Simulation summary

hybrid DFT (HSE06) run on AlCoNbLi in F4̄3m, -2.4% axial strain along [110] at fixed cross-section finished: theoretical band gap = 0.9 eV
rVV10 run on ScOI in Pmmn finished: density = 4.453 g/cm³, mean distance to the nearest neighbour = 2.368 Å, lattice constant a = 3.737 Å, lattice constant b = 3.998 Å, lattice constant c = 9.378 Å, mean distance from the Sc site to its 4 nearest neighbours = 2.143 Å
DFT-LDA run on PdZnO2 in R-3m, +5.4% shear strain between [1-100] and [0001] finished: density of states within about 0.2 eV of the Fermi level = 0.687 states/eV per atom, mean Fermi velocity = 3.706 10⁵ m/s
optB88-vdW run on IrPTe in Pmn21 finished: volume = 20 Å³/atom